Computed values

amorphous In-Ga oxide (In:Ga = 1:2), O atom (neighbours Ga at 1.84 Å (which has 5 O), Ga at 1.90 Å (5 O), In at 2.12 Å (6 O)), defect-free, quenched sample 4 by r²SCAN (remark: not checked against measurements; a learned potential made the glass) -> O 1s binding energy shift in the initial-state approximation, relative to the O mean in the pristine film -0.38 eV